Computed values

crystal, space group, system, functional, theoretical band gap [eV]
HgZn4S3Se2, Imm2, under biaxial strain of -1.2% in the (100) plane, vdW-DF-cx, 1.11